First-principles data

Zr6B2CS3 (P-1, No. 2), neutral C on the B site (C_B), 36 atoms per supercell by r2SCAN -> mean radial displacement of the defect's first coordination shell (positive outward) -0.037 angstrom, largest displacement of a host atom 0.046 angstrom
GaB4P4Sb (I-4, No. 82), neutral vacant Sb site (Va_Sb), 40 atoms per supercell by r2SCAN -> mean radial displacement of the defect's first coordination shell (positive outward) 0.202 angstrom, largest displacement of a host atom 0.203 angstrom